Calculated properties

At the optB88-vdW//r2SCAN+rVV10 level, the reaction O-H* + Al(iBu)3 → O-Al(iBu)2* + isobutane (Al(iBu)3 = triisobutylaluminium) on methyl-terminated amorphous SiO₂ with residual OH (2.8 Si-CH₃ and 1.4 OH per nm²), a model of SiOCH (1.45 nm² cell) (remark: r2SCAN+rVV10 missed its lab check on barriers; one patch of a glass that a learned potential made; the slab may have a lower form) shows a ΔE_TS (vs. separated reactants) of -1.25 eV. According to rev-vdW-DF2//r2SCAN+rVV10, the reaction RuCp2 → C10H9Ru* + H* (by C-H scission; RuCp2 = bis(cyclopentadienyl)ruthenium) at a full inhibitor layer of (dimethylamino)trimethylsilane (bound by SiMe3(NMe2) → SiC5H14N* + ½ H2; 1.9 per nm²) on bare Ru(0001) surface (1.57 nm² cell) (remark: not checked against measurements; an unconfirmed saddle; the inhibitors move aside, over an unknown barrier) has a ΔE_TS (vs. separated reactants) of -0.05 eV, an activation barrier from the adsorbed state of 0.43 eV and a transition-state energy difference between the inhibited and uninhibited surfaces (inhibited − uninhibited, each at its best site) of 1.67 eV. According to r2SCAN+rVV10, the reaction HfCl4 → HfCl3* + Cl* at a full inhibitor layer of methanethiol (bound by MeSH → CH3S* + ½ H2; 8.1 per nm²) on bare W(110) (1.48 nm² cell) (remark: not checked against measurements; other bonds change too; the inhibitors move aside, over an unknown barrier) has a ΔE_TS (vs. separated reactants) of -0.82 eV and a transition-state energy difference between the inhibited and uninhibited surfaces (inhibited − uninhibited, each at its best site) of 2.20 eV.